Computed values

Task: estimate the rev-vdW-DF2 result for SiH3 adsorbed on Si-terminated tetragonal WSi2(112) precovered with 7.2 Si per nm² (1.24 nm² cell) (remark: this method missed its lab check on clean surfaces; the surface itself rearranges).
Answer: formation energy relative to SiH4(g) and H2(g) -0.70 eV